ScCoC2 (P4/nmm): theory against experiment

### Lattice constant a
| source | value | notes |
|---|---|---|
| measured | 3.334 Å | PbFCl-type or UCoC2-type structure |
| r2SCAN | 3.339 Å | calculated |

### Lattice constant c
| source | value | notes |
|---|---|---|
| measured | 7.292 Å | PbFCl-type or UCoC2-type structure |
| r2SCAN | 7.174 Å | calculated |